{"compound": "orthorhombic nickel germanide", "method": "r²SCAN", "D_calc [g/cc]": 8.20, "energy above the convex hull of competing phases [meV atom⁻¹]": -38, "E_coh per atom [eV per atom]": 4.53, "DOS at EF [per eV per atom]": 0.29}
{"compound": "Zn2PbGeAs4", "space_group": "I-4", "method": "r²SCAN", "D_calc [g/cc]": 6.01, "energy above the convex hull of competing phases [meV atom⁻¹]": 40, "E_coh per atom [eV per atom]": 2.81}
{"compound": "orthorhombic ZnPt3B (0 2 1) surface", "space_group": "#63", "method": "r²SCAN", "remark": "perhaps lowered by a distortion", "specific surface energy [J/m2]": 1.48}
{"compound": "YSbTe", "space_group": "Pnma", "system": "(001) surface", "method": "r²SCAN", "specific surface energy [J/m2]": 0.63}